First-principles data

Calculations on triclinic NaS (disodium disulfide) (No. 2) with AM05 yield a theoretical smallest direct gap of 1.891 eV.